DFT results

When a Ga atom (bonded to 4 O; 3.75 Å from the defect) at interstitial H (charge -1; as a hydroxyl; nearest metals In at 2.3 Å, In at 2.5 Å, Zn at 2.5 Å, Zn at 2.6 Å and Zn at 2.7 Å) in amorphous In-Ga-Zn oxide (In:Ga:Zn = 2:1:3) is calculated with r²SCAN (remark: not checked against measurements; a learned potential made the glass; metals trap two of the electrons, and in HSE06 such forms are almost never as stable as charge +1; without the cell's charged background, about 0.2 eV higher per unit of positive charge; with the core hole its sign may differ), the initial-state ΔBE(Ga 1s) vs. the Ga mean in the defect-free film is 0.07 eV and the initial-state Ga 1s core-level binding energy shift relative to the same atom in the defect-free structure is -0.11 eV.
We ran r²SCAN on an excess sulfur atom in a-Ru₅₀Ta₅₀ (averaged over cells) (remark: not checked against measurements; a learned potential made the glass) and found that its zero-point correction to the solution energy at the most stable site (from triplet S2 gas) is 0.04 eV.
We ran r²SCAN on a free-standing 1.24 nm thick (111) film of TiSi2 (space group Fddd) (with a the shortest axis and c the longest, 20 atomic layers, both faces Si-terminated and cut 0.28 Å above the next Si layer, with 4.4 F atoms/nm² adsorbed in an ordered layer on the top face, 300 K, current along [1-10], by projection on atomic spheres) and found that its relative contribution of atomic layer 12 from the top (silicon) to the ballistic conductance is 1.3 %, its relative contribution of atomic layer 13 from the top (silicon) to the ballistic conductance is 1.1 %, its relative contribution of atomic layer 14 from the top (silicon) to the ballistic conductance is 1.1 %, its relative contribution of atomic layer 15 from the top (silicon) to the ballistic conductance is 1.1 %, its relative contribution of atomic layer 16 from the top (titanium) to the ballistic conductance is 13.6 % and its relative contribution of atomic layer 17 from the top (titanium) to the ballistic conductance is 14.8 %.
When an O atom (bonded to 1 Ga and 2 Zn; to 1 Ga and 3 Zn without the defect; 3.24 Å from the defect) at interstitial H (charge -1; as a hydroxyl; nearest metals Ga at 2.5 Å, Zn at 2.6 Å, Zn at 2.7 Å, Zn at 2.8 Å and Ga at 2.8 Å) in amorphous Ga-Zn oxide (Ga:Zn = 1:2) is calculated with LAK on r²SCAN geometries (remark: such values missed their lab check; a learned potential made the glass; metals trap two of the electrons, and in HSE06 such forms are almost never as stable as charge +1; the sign means little, as η is near 1), the ¹⁷O quadrupolar coupling constant C_Q is -4.63 MHz.
When Sr_Ge in Ge-I (q = -2, Sr relaxed into a vacancy–Sr_i-like complex, phonon–electron scattering omitted, n_def = 1 × 10^20 cm^-3) is calculated with r²SCAN + T-matrix and Boltzmann transport (remark: this method missed its lab check on dopants that give free carriers; rough, as an atom is too loosely held to be harmonic), the average phonon-defect scattering rate at 0.5 THz is 0.40 ns⁻¹, the average phonon-defect scattering rate at 1 THz is 27 ns⁻¹, the average phonon-defect scattering rate at 1.5 THz is 65 ns⁻¹, the average phonon-defect scattering rate at 2 THz is 140 ns⁻¹, the average phonon-defect scattering rate at 3 THz is 110 ns⁻¹ and the average phonon-defect scattering rate at 4 THz is 63 ns⁻¹.
When the reaction F* + H* → HF(g) (recombinative desorption) at facing atoms of two dimer rows (Si-F and Si-H) on otherwise H-passivated Si(001)-(2 × 1) surface (in-plane supercell area of 2.36 nm²) is calculated with r²SCAN+rVV10 (remark: so low a frequency is only rough), the lower bound on the imaginary barrier frequency ω‡ is 101 1/cm.
When the V(001)/P4mm-BaTiO₃(001)/V(001) junction in short circuit (17 cation-containing layers, TiO₂ facing the electrodes, body-centred cubic V strained into registry with the film, atomically abrupt, monodomain) is calculated with r²SCAN+rVV10 (remark: this method missed its lab check; the electrode is strained by up to 5.9%; carriers spilled into the film in r2SCAN+rVV10, so barriers and fields reflect a pinned band edge, not the interface; electrons in the film probably pin an interface's barrier; includes any change in the interface's bonding), the change in electron Schottky barrier height on polarization reversal (P away from minus toward the electrode) is 0.22 eV.
We ran HSE06 on an O vacancy near the SiO₂/Al₀.₂₅Ga₀.₇₅N interface, polar faces of Al₀.₂₅Ga₀.₇₅N (amorphous SiO₂ on Al₀.₂₅Ga₀.₇₅N(0001) (metal polarity), interface 1, 3.6 Å into the SiO₂, Si coordination 2) (remark: one site in one model) and found that its net spin polarization N↑ − N↓ in charge state +1 is 1 μB, its minimum Si–Si distance across the vacancy (q = +1) is 5.12 angstrom and its largest atomic Hirshfeld spin population, on Si, charge state +1 is 0.66 μB.
We ran ωB97X-D3(BJ) on gaseous Ru(CO)2(tBu-dad)⁻ (doublet, anion of: dicarbonyl(1,4-di-tert-butyl-1,4-diazabutadiene)ruthenium) and found that its centre-to-ligand Ru–C distance is 1.814 angstrom, its centre-to-ligand Ru–N distance is 2.171 angstrom, its θ(C–Ru–C) is 84 degrees, its min ∠C-Ru-N is 99 degrees, its largest C–Ru–N bond angle is 177 degrees and its θ(N–Ru–N) is 77 degrees.
When a Si atom (bonded to N and 3 C; one of 2 alike) of intact adsorbed SiMe3(NHSiMe3) on bare InP(110) (coverage 0.68 per nm²) is calculated with HSE06 ΔSCF on r²SCAN+rVV10 geometries (remark: not checked against measurements), the Si 2p3/2 core-level shift relative to Si bonded to N and 3 C in gas-phase SiMe3(NHSiMe3) is 0.17 eV.
We ran DD-PBE0 on HSE06 geometries on a Sn_Ga-Zn_Ga pair in ZnGaInO₄ (space group P2/m, no. 10) (Ga and Zn ordered in rows, charge +1, spin 1/2, about C1 symmetry, nucleus: In with 6 O at 2.15 to 2.23 Å, 4.64 Å from the atom with the most spin) and found that its ¹¹⁵In nuclear quadrupole coupling constant is 186 MHz and its Voronoi spin population of the atom is 0.000 electrons.
We ran r²SCAN+rVV10 on rutile TiO2 with 1 Y for Ti and 1 interstitial Li in 16 formula units (lowest arrangement found, stress-free, space group P1) (remark: not checked against measurements; the rutile cell can't hold a distortion that may lower it) and found that its effective CN of Y atoms is 5.9, its maximum Y displacement from the ideal position is 0.31 angstrom, its maximum O displacement from the ideal position is 0.42 angstrom, its avg. bond distance for Li is 1.931 angstrom, its shortest nearest-neighbour bond length at Li sites is 1.831 angstrom and its effective CN of Li atoms is 4.9.
We ran r²SCAN+rVV10 on the etch step (*NH)2(*O)SiF + HF(g) + HF(g) → (*NH)2SiF2 + *OH + HF(g) (HF breaking the Si-O back bond, with a second HF as the proton's relay) on amorphous Si2N2O with 1.7 NH2, 3.4 OH and 3.4 NH per nm² (at the Si that starts bonded to F at 1.59, O at 1.64, N at 1.69 and N at 1.71 Å, whose 1.64 Å bond breaks, 1.18 nm² cell) (remark: its edge-sharing tetrahedra may be unusually reactive; one patch of a glass that a learned potential made; one site of one small amorphous model; the surface is metastable, as it has a lower form) and found that its highest occupied energy level of the slab relative to vacuum after the reaction step and removal of any gaseous product is -5.69 eV, its lowest unoccupied orbital energy ε_LUMO of the slab relative to E_vac (post-step, any volatile product removed) is -1.25 eV and its shift in the out-of-plane dipole per cell relative to the pre-step surface (positive toward vacuum, after reaction and loss of any volatile product) is -0.10 e Å.
When an O vacancy holding one H in amorphous In-Ga oxide (In:Ga = 2:1) (charge -1, with H bonded to Ga at 1.57 Å, In at 2.10 Å, and 2.41 Å from the nearest O) is calculated with r²SCAN (remark: a learned potential made the glass; this method's wavenumbers just missed their lab check), the ω_max of H (harmonic) is 1854 1/cm and the net Bader charge of H is -0.44 e.
We ran RPBE//rev-vdW-DF2 on the reaction Mo(CH2CHCH2)Cp(CO)2* + O* → Mo(CH2CCH2)Cp(CO)2* + OH* on Mo(111) and found that its activation energy relative to the separately adsorbed reactants is 1.42 eV.
We ran r²SCAN on an O atom (bonded to 3 Ga; 2.94 Å from the defect) at an O vacancy holding two H (charge 0; as two H on metals; the missing O was bonded to 3 Ga; nearest metals Ga at 1.7 Å, Ga at 2.1 Å, Ga at 2.9 Å, Ga at 3.2 Å and Ga at 3.5 Å) in amorphous Ga₂O₃ (remark: not checked against measurements; a learned potential made the glass; with the core hole its sign may differ) and found that its initial-state ΔBE(O 1s) vs. the O mean in the defect-free film is -0.79 eV and its initial-state O 1s core-level binding energy shift relative to the same atom in the defect-free structure is -0.40 eV.
We ran HSE06 on Arᵢ in cubic CeO₂ (chemical potentials referenced to the elemental phases) (remark: a lower state may be missing; not checked against measurements) and found that its defect formation energy with E_F halfway between the VBM and CBM is 5.47 eV, its q minimizing the formation energy E_f(q) at E_F = E_g/2 above the VBM is 0.00 e and its E_f(q = 0, E_F = E_VBM) is 5.47 eV.
When a free-standing 0.66 nm thick (110) film of Os2Al3 (space group I4/mmm) (3 atomic layers) is calculated with RPBE on rescaled r²SCAN geometries, the DOS at E_F is 0.867 states/(eV atom).
When a (100) TiO₂/SiO₂ SL (anatase) (2 and 1 cation planes in turn, stress-free, space group P1, the ideal anatase cell's axes, single domain at 0 K and fixed strain) is calculated with PBEsol (remark: the same calculation in r2SCAN+rVV10 missed its lab check), the mean out-of-plane relative permittivity over a field sweep of ±1 MV cm⁻¹ is 29.0, the ΔP at 1 MV/cm normal to the layers, stiffer sense is 2.47 μC/cm2, the electrostatic energy density at a field of 1 MV/cm normal to the layers (stiffer sense) is 1.23 J/cm³, the ΔP(1 MV/cm) normal to the layers, softer sense is 2.49 μC/cm2 and the U at 1 MV/cm along the stacking direction, softer polarity is 1.24 J/cm³.
We ran harmonic transition-state theory on rev-vdW-DF2 on the reaction MoHCp2* → MoCp2* + H* on Si-terminated Mo3Si(110) (remark: this method missed its lab check on barriers; an adsorbate's ring lies on the surface, and has nearly left its metal) and found that its log10 of the reverse rate coefficient in s⁻¹ per surface site at 300 °C, for unit coverages of the reacting species is 10.0.
When AlEt3 adsorbed on chlorinated monoclinic HfO2(-111), with 2.3 terminal Cl and 6.9 bridging Cl per nm² (not dissociated, surface concentration 0.76E14 cm-2) is calculated with r²SCAN+rVV10, the shortest bond length between an Al atom of the adsorbate and an Cl atom of the surface is 2.59 angstrom and the largest Δr(Al–C) upon adsorption is 0.023 angstrom.
We ran r²SCAN+rVV10 on (001)-oriented polar orthorhombic Hf₀.₅Zr₀.₅O₂ (space group Pca2_1) between short-circuited (110)-oriented molybdenum electrodes (8 cation planes thick, ordered alloy, bcc Mo strained to fit the film, abrupt single-domain model, polarization counted from cubic fluorite, with Zn in place of all the outermost cations and 1 O removed for each outermost cation at its top interface, polarized toward the top interface, planes counted from the interface that the polarization points away from) (remark: not checked against measurements; the film became distorted at an interface) and found that its N(E_F) in cation plane 7 is 0.010 per eV per cation and its N(E_F) in cation plane 8 is 0.075 per eV per cation.
When the aqueous equilibrium [Pd(CH3N5)(OH)(H2O)2]⁺ + CH2N5⁻ ⇌ [Pd(CH2N5)(CH3N5)(OH)(H2O)] + H2O (ligand, in any protonation state: 5-aminotetrazolate) is calculated with ωB97M-V/C-PCM//B3LYP-D4 with no outer waters (remark: the same calculation in ωB97M-V/SMD missed its lab check), the base-10 logarithm of the binding constant K at 25 °C is 13.0.
When interstitial F at the metastable form of the coincidence interface of RuAl(110) with O-terminated α-quartz SiO2(0001) (one solute atom per 1.26 nm², matched at 10:6 surface cells, rotated by 0°, SiO2 strained by 1.1% and -1%) is calculated with r²SCAN (remark: this method missed its lab check; an idealized interface, with no sites tried inside the SiO2; the partner has distorted; the clean interface may be only metastable; may not be fully relaxed; the host has moments that may be an artifact; the interface was relaxed in a higher electronic state; the fracture surfaces are metastable; the conductor would break within itself first; the bare oxygen-rich face may have a lower form), the Rice-Wang strengthening energy per solute atom (positive = strengthening, negative = embrittling), solute remaining on the RuAl surface is -0.85 eV and the ΔW_sep (solute on the RuAl fracture surface) is -0.11 J/m².
When the transition state of the gas-phase protolysis SiH2Cl2 + CH3CH2OH → SiHCl2OCH2CH3 + H2 (singlet path) is calculated with ωB97X-D3(BJ), the breaking Si–H bond length is 1.72 angstrom, the breaking-bond Si-H MBO is 0.57, the breaking H–O bond length is 1.13 angstrom, the breaking-bond H-O MBO is 0.50, the d(Si–O) of the forming bond is 1.78 angstrom and the MBO(Si···O) for the bond being formed is 0.78.
When AlTi₂C (space group P6₃/mmc, no. 194) (MAX phase, (0001)[1-100] shear, other stresses relaxed) is calculated with r²SCAN, the true shear stress at a shear strain of 12.2% is 9.81 GPa, the true shear stress at a shear strain of 12.7% is 9.66 GPa, the true shear stress at a shear strain of 13.1% is 9.37 GPa and the true shear stress at a shear strain of 14% is 8.42 GPa.
When the aqueous cleavage of the Ti-O bond of Ti(OH)3-OSi(OH)3 (a cluster model of a silicate of Ti) by acid hydrolysis with H3O⁺ (3 further explicit waters, etchant at 1 mol/L, hydrolysis) is calculated with ωB97M-V/SMD//B3LYP-D4 (remark: this method missed its lab check; includes the metal's uptake of water; the metal may hold too few waters; forms with a further bridge, which can be much lower, were left out), the G(reactant complex) − G(separated reactants) at 25 °C is -8.2 kJ/mol, the Gibbs energy of activation Δ‡G from separated reactants (titanium–oxygen bond cleavage, T = 25 °C) is 25.6 kJ/mol and the Gibbs free energy of the product complex relative to the separated reactants at 25 °C is 13.1 kJ/mol.
We ran LDA on indium-doped wurtzite Zn₀.₆₇Mg₀.₃₃O (4.17% of the cation sites) with 2.08% compensating cation vacancies (stress-free, Zn₂₉Mg₁₆In₂O₄₈ SQS supercell, one configuration) (remark: not checked against measurements; functionals disagree widely) and found that its kt2 (electromechanical coupling) is 18.2 %.
When P on Si's site next to Ti on Hf's site in HfSiO4 (space group I41/amd) (charge 0, spin 1/2, about C2v symmetry, nucleus: Ti with 8 O at 2.08 to 2.63 Å, part of the defect and with the most spin) is calculated with PBEsol on HSE06 geometries, the Voronoi spin population of the atom is 0.897 electrons.
We ran RPBE on rescaled rev-vdW-DF2 geometries on a single Rh-for-Si substitution in the terminating Si plane of PtSi(011) (indexed with b < a < c, Rh off-site after relaxation) (remark: the same calculation in rev-vdW-DF2 missed its lab check on pure metals) and found that its Rh-for-Si substitution energy vs. solid rhodium and silicon is 1.05 eV and its impurity segregation energy, E(this site) − E(same site type 5.1 Å deep) is -0.47 eV.
When a Ga atom (bonded to 1 O at 1.89 Å and 3 N at 1.93 to 1.95 Å; bonded to the added O; 0.9 Å into the GaN from the interface at the Ga face (0001) of GaN) at a Ga dangling bond (backed by three N) with added OH (charge 0; 0.2 Å into the amorphous Al2SiO5 from the interface at the Ga face (0001) of GaN) in a stack of Al2SiO5 on GaN(0001) is calculated with PBEsol ΔSCF on HSE06 geometries (remark: atoms' shifts narrowly missed their lab check; one small model of the interface), the Ga 2p binding energy minus its average over interior sites of the GaN without the defect is 0.42 eV, the Ga 2p ΔBE (initial-state part, ref. mean BE inside GaN without the defect) is 0.13 eV and the final-state contribution to the Ga 2p binding-energy shift relative to the mean line inside defect-free GaN is 0.29 eV.
We ran r²SCAN+rVV10//rev-vdW-DF2 on the reaction Rh(acac)(cod)* → Rh(cod)* + acac* on Rh(111) precovered with 23.5 B per nm² (1.57 nm² cell, acac: acetylacetonate, cod: 1,5-cyclooctadiene) (remark: the same calculation in rev-vdW-DF2 missed its lab check on clean surfaces' barriers; the layer has a lower arrangement that the search missed; the barrier may be far too high, as the path may not begin at the reactant's lowest pose; the saddle has no imaginary mode on a rigid slab; the surface itself rearranges; the search may have missed a lower arrangement of the layer; DFT didn't follow the whole path; the saddle is mainly another motion than the bond's breaking; the slab's lower magnetic state isn't used; it binds differently on the clean surface; the clean surface's value is doubtful) and found that its transition-state energy relative to that on the clean surface, both referenced to the gas phase is 0.67 eV.